Calculated properties

| Crystal | System | Method | Remark | Log10 of the forward rate constant in s⁻¹ (200 °C) | Log10 of the forward rate constant in s⁻¹ (300 °C) | Log10 of the forward rate constant in s⁻¹ (400 °C) | Log10 of the backward rate constant in s⁻¹ (300 °C, per site at unit coverages) |
|---|---|---|---|---|---|---|---|
| CH3CH2I(ads) → C2H5(ads) + I(ads) on Mo(110) at a CH2CHCHCH2 precoverage of 1.8 nm⁻² | 1.12 nm² cell | harmonic transition-state theory on RPBE//rev-vdW-DF2 | the layer has a lower arrangement that the search missed; the saddle is mainly another motion than the bond's breaking; further bonds break past the saddle | 10.7 | 11.1 | 11.3 | -2.7 |